DFT results

Within DFT (r2SCAN), AgO (silver monoxide) (P4₂/mmc) (metal: Li, role: cathode) is found to have an average voltage vs. Li down to 1.5 V of 2.82 V, a Li storage capacity down to 1.5 V of 433 mAh/g and a relative volume change upon reaction with lithium down to 1.5 V of 42 %.